Simulation summary

1. CO adsorption on TiN(111) carrying a complete F overlayer in the positions of the next N plane, coverage 1.08 per nm², intact: RPBE (remark: an idealized termination; a bond of the surface opens) shortest bond from adsorbate C to surface Ti 1.89 angstrom